[vdW-DF] Pb3SnSeTe3 (P4mm), substitutional Sb impurity at the Te site (next to 6 Pb), site fraction 1/12: calculated widest gap near the Fermi level = 0.298 eV, calculated gap between filled and empty levels = 0.000 eV